DFT results

Compound & Space group & System & Method & Remark & Result \\
\hline
Al$_2$BaGeO$_6$ & R$\bar{3}$, #148 & - & SevenNet-l3i5 (machine-learned potential) & without LO-TO splitting & highest-frequency Γ mode without LO–TO splitting 650 cm-1 \\
ordered SrZnGe$_{0.5}$Sn$_{0.5}$ & P$\bar{6}$m2, #187 & - & HSE12s & - & density of states N(E) averaged over approximately E$_F$ ± 0.2 eV 0.184 states/eV per atom; VRH shear modulus G 34.85 GPa; Young's modulus E in the Hill approximation 82.48 GPa; C11 114.3 GPa; C12 23.85 GPa; C13 20.74 GPa \\
Ni2CuIn2 & P-3m1 & +3% biaxial strain in the (0001) plane & MACE-MPA-0 (machine-learned potential) & - & elastic strain energy 14.55 meV per atom; half-trace of the in-plane stress tensor (compression negative) 4.603 GPa \\
C$_{10}$H$_4$Br$_4$N$_2$ & Cc, #9 & under 4 GPa pressure & HSE06+D3(BJ) & - & calculated VBM–CBM gap 3.9 eV \\